Computed values

layered hexagonal (held flat) AlN with B on 8.33% of the cation sites, with the dopants filling adjacent basal planes in turn, stress-free, Al44B4N48 cell by DFT-LDA (remark: not checked against measurements) => E − Ewz 256.8 meV per formula unit
layered hexagonal (held flat) AlN with Zn on 8.33% of the cation sites and V on 4.17% of the cation sites, stress-free, one quasi-random Al42Zn4V2N48 cell by DFT (PBEsol) (remark: not checked against measurements) => E − Ewz 180.6 meV per formula unit
layered hexagonal phase of GaN with a lanthanum cation fraction of 8.33%, constrained to stay flat, stress-free, one quasi-random Ga44La4N48 cell by r2SCAN+rVV10 (remark: not checked against measurements) => E − Ewz 435.2 meV per formula unit
layered hexagonal phase of Al0.75Sc0.25N with a lanthanum cation fraction of 2.08%, constrained to stay flat, stress-free, one quasi-random Al35Sc12LaN48 cell by r2SCAN+rVV10 (remark: not checked against measurements) => E − Ewz 141.3 meV per formula unit